Computed values

interstitial H near the interface of SiO2 on Si0.5Ge0.5(001) strained to Si (4.0 Å deep in Si0.5Ge0.5 from interface 2, bonded to 2 Si in the +1 charge state and to 1 Si in the -1 state) was studied in r2SCAN (remark: one site in one model; shallow levels aren't counted; its depth differs with its charge), where its stable charge with the Fermi level at the VBM of Si0.5Ge0.5 equals 1 e and its stable charge with the Fermi level at the CBM of Si0.5Ge0.5 equals -1 e.